DFT results

formula	system	theory	remark	r_min(E = 1000 eV) [Å]	r_min(E = 3000 eV) [Å]
isolated neutral C–Cl diatomic system	lowest-lying state found, central collision (b = 0), energy in the centre-of-mass frame	scalar-relativistic r2SCAN	not checked against measurements	0.3079	0.1785